DFT results

Within RPBE, an O₂Si≡Si• centre near the SiO₂/Si(111) interface (1.4 Å into the amorphous SiO2 from interface 1, total charge 0, reaction: Si• + NH3 → Si-NH2 + H) (remark: one path at one site in one model; the released atom ends up bonded, not free; an end point may not be fully relaxed; more than one step, with one saddle converged; not checked against measurements) is found to have a transition-state energy relative to the isolated neutral dangling bond and gas-phase NH₃ of 0.72 eV.